We ran HSE06 hybrid DFT on Ni<sub>2</sub>SiO<sub>4</sub> spinel (+1.6% (110) biaxial strain, out-of-plane dimension fixed) and found that its average nearest-neighbor distance is 1.786 Å, its minimum first-shell distance around Si is 1.666 Å and its maximum distance from Si to its first-shell neighbors is 1.667 Å.
We ran TM on LuO<sub>3</sub> (space group Cmcm) and found that its density of states within about 0.2 eV of the Fermi energy is 1.075 states/eV per atom.
When KTlIn<sub>2</sub>Cl<sub>4</sub> (space group P2/m) (lattice fixed to that of RbTlIn<sub>2</sub>Cl<sub>4</sub>) is calculated with DD-RSH-CAM, the calculated energy gap is 3.66 eV.
When ordered Sc<sub>0.5</sub>Al<sub>0.5</sub>N (space group P3m1) (10 GPa) is calculated with evGW0@r²SCAN, the calculated energy gap is 3.35 eV.
When BaSbO<sub>3</sub> (space group R-3) is calculated with MACE-MPA-0 (machine-learned potential), the isotropic shear modulus μ (Hill approximation) is 37.49 GPa, the isotropic Young's modulus in the Voigt–Reuss–Hill (VRH) scheme is 101.2 GPa, the C<sub>11</sub> is 164.0 GPa, the C<sub>12</sub> is 107.0 GPa, the C<sub>13</sub> is 76.85 GPa and the C<sub>33</sub> is 167.6 GPa.
We ran SevenNet-l3i5+D3(BJ) (machine-learned potential) on AgBiOSe (space group P4/nmm) (-3% equibiaxial strain in (110)) (remark: without LO-TO splitting) and found that its highest optical phonon frequency at Γ is 474 1/cm.
We ran DFT-LDA on In2GaAs3 (space group Cmc21) and found that its calculated energy gap is 0.00 eV.
When CaAl<sub>4</sub>As<sub>4</sub>Se (space group R3m) is calculated with DFT (PBEsol), the formation enthalpy is -0.63 eV/atom.
We ran HSE06 hybrid DFT on ordered InAs<sub>0.5</sub>P<sub>0.5</sub> (space group Cm) and found that its formation energy referenced to the P63mc phases of InP and InAs is 6.190 meV atom⁻¹.
When B<sub>2</sub>NP (space group Pmn2<sub>1</sub>) (9 GPa) is calculated with DFT (PBEsol), the V/N is 8.2 Å³ per atom.
We ran PET-MAD-S 1.6 (machine-learned potential) on In<sub>2</sub>ZrF<sub>6</sub> (space group C2/m) (+2% [100] uniaxial strain) and found that its V/N is 19.6 Å³ per atom.
When CuPN2 (space group I-42d) (-2.4% biaxial strain in the (110) plane, other dimensions held) is calculated with r2SCAN meta-GGA, the average nearest-neighbor distance is 1.730 Å, the minimum first-shell distance around P is 1.628 Å and the maximum distance from P to its first-shell neighbors is 1.631 Å.
We ran HSE06 hybrid DFT on AlIn<sub>3</sub>P<sub>2</sub>AsSb (space group P1) and found that its V/N is 27.0 Å³ per atom.
When HfTiSe2Te2 (space group P2/m) (+2% uniaxial strain along [010]) is calculated with rVV10 (remark: without LO-TO splitting), the highest optical phonon frequency at Γ is 228 1/cm.
We ran r2SCAN meta-GGA on Rh3AsP (space group I212121) (+2.4% biaxial strain in the (100) plane) and found that its unit-cell parameter a is 4.696 Å, its b is 4.937 Å, its c-axis length is 12.90 Å, its ρ<sub>calc</sub> is 9.205 g/cc, its average nearest-neighbor distance is 2.386 Å and its minimum first-shell distance around P is 2.337 Å.
When CsSiS<sub>3</sub> (space group P-1) (+1.5% strain along [100], no Poisson relaxation) is calculated with r2SCAN meta-GGA (remark: without LO-TO splitting), the highest optical phonon frequency at Γ is 554 1/cm.